Ru substituting for Al at the Σ9 (221)[1-10] symmetric tilt grain boundary in CsCl-type RuAl, 1.25 solute atoms per nm²
functional: r2SCAN + Landauer transport
remark: this method missed its lab check on pure metals' clean boundaries; may not be converged
excess specific resistance relative to the clean boundary: 0.341 fΩ m²
specific resistance (resistance × area): 1.19 fΩ m²
mean electron reflectivity: 62.1 %
Landauer conductance divided by cross-sectional area: 0.5217 ×10¹⁵ S/m²

hcp Ru (20-21)[1-210] symmetrical tilt grain boundary containing Si, replacing Ru, 1.39 solute atoms per nm²
functional: LAK + Landauer transport
remark: the same calculation in r2SCAN missed its lab check on pure metals' clean boundaries; may not be converged
excess specific resistance relative to the clean boundary: 0.060 fΩ m²
specific resistance (resistance × area): 0.526 fΩ m²
mean electron reflectivity: 44.2 %
Landauer conductance divided by cross-sectional area: 0.8402 ×10¹⁵ S/m²